Calculated properties

RhCuAl4 [I422], (100) surface, 9.0 Å film by PET-MAD-S 1.6 (machine-learned potential) => E_surf 1.68 J/m2
Sc2GaN3 [I4/mmm], (001) surface, 13.2 Å film by PW91 (remark: doubtful: it includes the strain energy of another functional's geometry) => E_surf 0.88 J/m2
AlBP2 [Cm], (010) surface, 5.0 Å film by r2SCAN (remark: doubtful: it includes the strain energy of another functional's geometry) => E_surf 1.05 J/m2
Ti4C3N(11-20) surface [R-3m], 6.0 Å film by MACE-MPA-0 (machine-learned potential) => E_surf 3.24 J/m2